## MoS2 (R-3m)
r²SCAN+rVV10 results
density of states within about 0.4 eV of the Fermi level: 0.441 states/eV per atom
highest zone-centre vibration of the computed cell: 401.2 cm⁻¹

## CaYRh4 (F-43m)
WC results
density of states within about 0.4 eV of the Fermi level: 0.879 states/eV per atom

## Y2ZrP3 (Fmmm)
DFT (LDA) results
density of states within about 0.4 eV of the Fermi level: 0.289 states/eV per atom

## NbV3Au4 (I4/mmm)
DFT (r2SCAN) results
density of states within about 0.4 eV of the Fermi level: 0.666 states/eV per atom
spin polarisation near the Fermi level: -2.56 %
highest zone-centre vibration of the computed cell: 227.6 cm⁻¹
largest spin moment on one atom: 2.042 μB

## ScNi6P4 (P-6m2)
DFT (PBEsol) results
density of states within about 0.4 eV of the Fermi level: 0.521 states/eV per atom
shear modulus (Hill average): 74.26 GPa
Young's modulus (Hill average): 198.3 GPa
elastic constant C11: 301.1 GPa
elastic constant C12: 156.4 GPa
elastic constant C13: 145.1 GPa

## Si5C3SnGe (Cm)
AM05 results
density of states within about 0.4 eV of the Fermi level: 0.218 states/eV per atom

## LaMnCoGe2 (I-4m2)
HSEsol results
density of states within about 0.4 eV of the Fermi level: 0.307 states/eV per atom
spin polarisation near the Fermi level: -37.31 %
largest spin moment on one atom: 4.074 μB

## MgCd3Zr4Zn4 (I4mm)
DFT (LDA) results
density of states within about 0.4 eV of the Fermi level: 0.549 states/eV per atom